Computed values

[HSE06] β-Si3N4 (P63/m), B on Si's site next to P on Si's site, charge +1, spin 1/2, about C1 symmetry, nucleus: N with 3 Si at 1.74 to 1.75 Å, 2.77 Å from the atom with the most spin: isotropic part of the nitrogen-14 hyperfine tensor = 7.89 MHz, ¹⁴N anisotropic hyperfine constant b (A∥ = a + 2b) = 5.84 MHz, ¹⁴N nuclear quadrupole coupling constant = -1.38 MHz, asymmetry of the EFG tensor = 0.09, atomic spin population (Voronoi partitioning) = 0.102 electrons, Ns↑ − Ns↓ in the atom's PAW sphere = 0.004 electrons
[r2SCAN on HSE06 geometries] hexagonal gallium nitride, Ga-site B, charge +1, spin 1/2, about C3v symmetry, nucleus: N with 3 Ga at 1.93 Å, with the most spin (remark: in a test radical the isotropic part was over 25% off the all-electron value): isotropic part of the nitrogen-14 hyperfine tensor = 54.6 MHz, ¹⁴N anisotropic hyperfine constant b (A∥ = a + 2b) = 35.9 MHz
[DD-PBE0 on HSE06 geometries] monoclinic hafnium oxide, complex formed by a N interstitial and a N interstitial, charge -1, spin 1/2, about Ci symmetry, nucleus: N with 1 N at 1.16 Å and 3 Hf at 2.12 to 2.82 Å, part of the defect and with the most spin, mean of 2 alike: isotropic part of the nitrogen-14 hyperfine tensor = 3.77 MHz, ¹⁴N anisotropic hyperfine constant b (A∥ = a + 2b) = 19.8 MHz, ¹⁴N nuclear quadrupole coupling constant = 3.74 MHz, atomic spin population (Voronoi partitioning) = 0.356 electrons
[DD-PBE0 on HSE06 geometries] wurtzite aluminum nitride (P6₃mc, #186), N-site As, charge +1, spin 1/2, about C3v symmetry, nucleus: N with 4 Al at 1.88 to 1.91 Å, 3.19 Å from the atom with the most spin, mean of 3 alike: isotropic part of the nitrogen-14 hyperfine tensor = 4.90 MHz, ¹⁴N anisotropic hyperfine constant b (A∥ = a + 2b) = 2.30 MHz, ¹⁴N nuclear quadrupole coupling constant = 0.28 MHz, atomic spin population (Voronoi partitioning) = 0.043 electrons
[DD-PBE0 on HSE06 geometries] Si2N2O (Cmc21), F on O's site next to a vacancy of Si, charge -2, spin 1/2, about C1 symmetry, nucleus: N with 3 Si at 1.72 to 1.76 Å, 2.63 Å from the atom with the most spin: isotropic part of the nitrogen-14 hyperfine tensor = 9.50 MHz, ¹⁴N anisotropic hyperfine constant b (A∥ = a + 2b) = 2.72 MHz, ¹⁴N nuclear quadrupole coupling constant = -2.23 MHz, atomic spin population (Voronoi partitioning) = 0.046 electrons
[PBEsol on HSE06 geometries] β-gallium oxide, N interstitial, charge 0, spin 1/2, about C1 symmetry, nucleus: N with 1 O at 1.32 Å and 2 Ga at 1.89 to 1.94 Å, part of the defect and with the most spin: isotropic part of the nitrogen-14 hyperfine tensor = 19.1 MHz, ¹⁴N anisotropic hyperfine constant b (A∥ = a + 2b) = 31.9 MHz, ¹⁴N nuclear quadrupole coupling constant = -3.73 MHz, atomic spin population (Voronoi partitioning) = 0.610 electrons
[DD-PBE0 on HSE06 geometries] diamond cubic silicon (Fd-3m, #227), N interstitial, charge 0, spin 1/2, about Cs symmetry, nucleus: N with 3 Si at 1.73 to 1.78 Å, part of the defect, 1.73 Å from the atom with the most spin (remark: rough, as it's sensitive to the k-mesh): isotropic part of the nitrogen-14 hyperfine tensor = 4.67 MHz, ¹⁴N anisotropic hyperfine constant b (A∥ = a + 2b) = 0.91 MHz
[r2SCAN on HSE06 geometries] alpha-quartz silica, complex formed by O-site N and Si-site C, charge 0, spin 1/2, about C1 symmetry, nucleus: N with 1 C at 1.43 Å and 1 Si at 1.74 Å, part of the defect and with the most spin (remark: in a test radical the isotropic part was over 25% off the all-electron value): isotropic part of the nitrogen-14 hyperfine tensor = 57.4 MHz, ¹⁴N anisotropic hyperfine constant b (A∥ = a + 2b) = 41.4 MHz
[r2SCAN on HSE06 geometries] InGaZnO4 (P2/m), Al on Zn's site next to N on O's site, Ga and Zn ordered in rows, charge +1, spin 1/2, on the O site with 2 Ga and 2 Zn at a mean 2.03 Å, about Cs symmetry, nucleus: N with 1 Al at 1.91 Å and 2 Ga at 1.96 to 1.97 Å, part of the defect and with the most spin (remark: in a test radical the isotropic part was over 25% off the all-electron value): isotropic part of the nitrogen-14 hyperfine tensor = 56.9 MHz, ¹⁴N anisotropic hyperfine constant b (A∥ = a + 2b) = 38.8 MHz
[DD-PBE0 on HSE06 geometries] HfZrO4 (Pc), N on O's site next to a vacancy of O, polar orthorhombic phase, Hf and Zr in alternate (001) planes, charge 0, spin 1/2, on the O site with 1 Hf and 2 Zr at a mean 2.11 Å and the O site with 2 Hf and 2 Zr at a mean 2.19 Å, about C1 symmetry, nucleus: N with 2 Zr at 2.07 to 2.23 Å and 2 Hf at 2.13 to 2.15 Å, part of the defect, 4.47 Å from the atom with the most spin: isotropic part of the nitrogen-14 hyperfine tensor = 3.13 MHz, ¹⁴N anisotropic hyperfine constant b (A∥ = a + 2b) = 1.80 MHz, atomic spin population (Voronoi partitioning) = 0.059 electrons
[HSE06] 4H-SiC (P63mc), P on Si's site next to interstitial N, 4H polytype, charge +1, spin 1/2, on the quasi-cubic site of Si, about C1 symmetry, nucleus: N with 1 C at 1.36 Å and 2 Si at 1.70 to 1.72 Å, part of the defect, 1.36 Å from the atom with the most spin: isotropic part of the nitrogen-14 hyperfine tensor = -2.33 MHz, ¹⁴N anisotropic hyperfine constant b (A∥ = a + 2b) = 4.86 MHz, ¹⁴N nuclear quadrupole coupling constant = -3.54 MHz, asymmetry of the EFG tensor = 0.30, atomic spin population (Voronoi partitioning) = 0.075 electrons, PAW-sphere p spin population of the atom = 0.044 electrons
[PBEsol on HSE06 geometries] zinc-blende gallium arsenide (F-43m, #216), N interstitial, charge 0, spin 1/2, about C2v symmetry, nucleus: N with 1 As at 1.78 Å and 2 Ga at 1.91 to 1.92 Å, part of the defect, 1.78 Å from the atom with the most spin: isotropic part of the nitrogen-14 hyperfine tensor = 1.73 MHz, ¹⁴N anisotropic hyperfine constant b (A∥ = a + 2b) = 3.54 MHz, ¹⁴N nuclear quadrupole coupling constant = -3.99 MHz, atomic spin population (Voronoi partitioning) = 0.065 electrons
[HSE06] bixbyite In2O3 (Ia-3), Ge on In's site next to N on O's site, charge +3, spin 1/2, on the In site with 6 O at a mean 2.19 Å, about C1 symmetry, nucleus: N with 1 O at 1.35 Å and 1 Ge at 1.87 Å, part of the defect and with the most spin: isotropic part of the nitrogen-14 hyperfine tensor = 30.6 MHz, ¹⁴N anisotropic hyperfine constant b (A∥ = a + 2b) = 36.2 MHz, atomic spin population (Voronoi partitioning) = 0.705 electrons, Ns↑ − Ns↓ in the atom's PAW sphere = 0.019 electrons, PAW-sphere p spin population of the atom = 0.465 electrons